Calculated properties

formula; symmetry; theory; remark; result
Li2La3AlTa2O12; I41/acd; r²SCAN; -; "electron self-trapping energy 0.85 eV; depth of the self-trapped electron's level 1.95 eV; depth of the level of an electron self-trapped on Ta 1.95 eV"
Tl2MoO6; P2/c; r²SCAN; no self-trapped carrier was found; electron self-trapping energy 0.00 eV